{"compound": "MgMnV5O12", "space_group": "P1", "method": "r2SCAN+U", "Pugh's ratio B/G": 2.18, "longitudinal elastic wave velocity (vl) [km s⁻¹]": 6.22, "transverse acoustic velocity [km s⁻¹]": 3.32, "mean acoustic wave velocity [km s⁻¹]": 3.71, "Debye temperature [K]": 478, "κph,min [W m⁻¹ K⁻¹]": 1.3}
{"compound": "SrBi(BF₄)F₆", "space_group": "P2₁/c, no. 14", "method": "r²SCAN", "Pugh's ratio B/G": 1.89, "longitudinal elastic wave velocity (vl) [km s⁻¹]": 3.26, "transverse acoustic velocity [km s⁻¹]": 1.82, "mean acoustic wave velocity [km s⁻¹]": 2.02, "Debye temperature [K]": 244, "κph,min [W m⁻¹ K⁻¹]": 0.63}
{"compound": "B2 YbAu", "method": "r²SCAN", "remark": "metallic, and in good metals electrons carry most of the heat", "Pugh's ratio B/G": 2.56, "longitudinal elastic wave velocity (vl) [km s⁻¹]": 2.88, "transverse acoustic velocity [km s⁻¹]": 1.46, "mean acoustic wave velocity [km s⁻¹]": 1.63, "Debye temperature [K]": 172, "κph,min [W m⁻¹ K⁻¹]": 0.40}
{"compound": "TiAg₃", "space_group": "P4/nmm, no. 129", "method": "r²SCAN", "remark": "metallic, and in good metals electrons carry most of the heat", "Pugh's ratio B/G": 3.01, "longitudinal elastic wave velocity (vl) [km s⁻¹]": 4.18, "transverse acoustic velocity [km s⁻¹]": 2.00, "mean acoustic wave velocity [km s⁻¹]": 2.25, "Debye temperature [K]": 260, "κph,min [W m⁻¹ K⁻¹]": 0.68}
{"compound": "Pt₂AuSn₆", "space_group": "P3̄1m, no. 162", "method": "r²SCAN", "remark": "metallic, and in good metals electrons carry most of the heat", "Pugh's ratio B/G": 5.47, "longitudinal elastic wave velocity (vl) [km s⁻¹]": 3.21, "transverse acoustic velocity [km s⁻¹]": 1.23, "mean acoustic wave velocity [km s⁻¹]": 1.39, "Debye temperature [K]": 142, "κph,min [W m⁻¹ K⁻¹]": 0.37}
{"compound": "Mg₈RhPd₂", "space_group": "Immm, no. 71", "method": "r²SCAN", "remark": "metallic, and in good metals electrons carry most of the heat", "Pugh's ratio B/G": 2.34, "longitudinal elastic wave velocity (vl) [km s⁻¹]": 5.08, "transverse acoustic velocity [km s⁻¹]": 2.65, "mean acoustic wave velocity [km s⁻¹]": 2.97, "Debye temperature [K]": 336, "κph,min [W m⁻¹ K⁻¹]": 0.84}
{"compound": "α-ytterbium(II) hydride", "method": "r²SCAN", "Pugh's ratio B/G": 1.43, "longitudinal elastic wave velocity (vl) [km s⁻¹]": 3.62, "transverse acoustic velocity [km s⁻¹]": 2.18, "mean acoustic wave velocity [km s⁻¹]": 2.41, "Debye temperature [K]": 323, "κph,min [W m⁻¹ K⁻¹]": 0.90}
{"compound": "Sr2Ir2Si", "space_group": "C2/c", "method": "r²SCAN", "remark": "metallic, and in good metals electrons carry most of the heat", "Pugh's ratio B/G": 2.59, "longitudinal elastic wave velocity (vl) [km s⁻¹]": 3.98, "transverse acoustic velocity [km s⁻¹]": 2.01, "mean acoustic wave velocity [km s⁻¹]": 2.25, "Debye temperature [K]": 239, "κph,min [W m⁻¹ K⁻¹]": 0.56}
{"compound": "Ca2Rh4GeP3", "space_group": "P-4m2", "method": "r²SCAN", "remark": "metallic, and in good metals electrons carry most of the heat", "Pugh's ratio B/G": 2.67, "longitudinal elastic wave velocity (vl) [km s⁻¹]": 5.73, "transverse acoustic velocity [km s⁻¹]": 2.87, "mean acoustic wave velocity [km s⁻¹]": 3.22, "Debye temperature [K]": 377, "κph,min [W m⁻¹ K⁻¹]": 0.99}
{"compound": "Y₅Ga₂B₈", "space_group": "P4/mbm, no. 127", "method": "r²SCAN", "remark": "metallic, and in good metals electrons carry most of the heat", "Pugh's ratio B/G": 1.41, "longitudinal elastic wave velocity (vl) [km s⁻¹]": 6.73, "transverse acoustic velocity [km s⁻¹]": 4.06, "mean acoustic wave velocity [km s⁻¹]": 4.49, "Debye temperature [K]": 549, "κph,min [W m⁻¹ K⁻¹]": 1.4}
{"compound": "Y₄In₂O", "space_group": "P2₁/m, no. 11", "method": "r²SCAN", "remark": "metallic, and in good metals electrons carry most of the heat", "Pugh's ratio B/G": 1.96, "longitudinal elastic wave velocity (vl) [km s⁻¹]": 4.25, "transverse acoustic velocity [km s⁻¹]": 2.34, "mean acoustic wave velocity [km s⁻¹]": 2.61, "Debye temperature [K]": 261, "κph,min [W m⁻¹ K⁻¹]": 0.56}
{"compound": "Y3ScSi2C", "space_group": "Immm", "method": "r²SCAN", "remark": "metallic, and in good metals electrons carry most of the heat", "Pugh's ratio B/G": 1.40, "longitudinal elastic wave velocity (vl) [km s⁻¹]": 6.46, "transverse acoustic velocity [km s⁻¹]": 3.91, "mean acoustic wave velocity [km s⁻¹]": 4.32, "Debye temperature [K]": 459, "κph,min [W m⁻¹ K⁻¹]": 1.0}